Computed values

| formula | system | theory | remark | electric quadrupole coupling constant C_Q of the O-17 nucleus [MHz] |
|---|---|---|---|---|
| amorphous InGaZnO4 | O atom (bonded to 1 Ga and 2 Zn; 2.77 Å from the defect) at an O vacancy holding two H (charge +2; as one H on metal and a hydroxyl; the missing O was bonded to 3 In and 1 Zn; nearest metals In at 1.8 Å, Zn at 2.0 Å, In at 2.4 Å, In at 2.6 Å and Ga at 3.5 Å) | LAK on r2SCAN geometries | such values missed their lab check; a learned potential made the glass; includes a lasting rearrangement of the glass | 4.81 |